Computed values

crystal  symmetry  case  theory  remark  result
ZrTa3Si2  Fmm2  -  HSE  doubtful: it includes the strain energy of another functional's geometry  formation energy -0.69 eV atom⁻¹
Mg4SiGe3P2As6  P1  uniaxial [001] strain of -0.75%  r²SCAN  -  unit-cell edge length a 6.851 angstrom; b-axis lattice constant 6.890 angstrom; lattice parameter c 8.275 angstrom; ρ_calc 3.766 g/cm³; avg. NN distance r_NN 2.400 angstrom; shortest As nearest-neighbour distance 2.359 angstrom